Ni2MoWSi8 (space group C222)
functional: PBE
formation enthalpy: -0.03 eV atom⁻¹